* Ti at the Σ5 (310)[001] symmetric tilt grain boundary in bcc Mo, Mo-site substitution, solute areal density 3.19 nm⁻²: DFT-r2SCAN (remark: the solute's site lies off the boundary plane) closest Ti-Mo approach 2.64 Å, Bader charge of the Ti solute 1.18 e, solute-induced expansion normal to the boundary (relative to the clean boundary) -0.01 Å